(100)-oriented Ir$_2$SrGe$_2$ surface (I4/mmm, No. 139), 8.4 Å slab
functional: r2SCAN
density of states within about 0.2 eV of the Fermi level: 0.348 states/eV per atom

thortveitite-type In$_2$Si$_2$O$_7$, Si-site Fe (Fe$_{Si}$), site fraction 1/8
functional: HSE06
lattice constant a: 6.520 Å
lattice constant b: 8.733 Å
lattice constant c: 4.788 Å
mean distance from the doped site to its 4 nearest neighbours: 1.793 Å
change in volume per atom: 1.101 %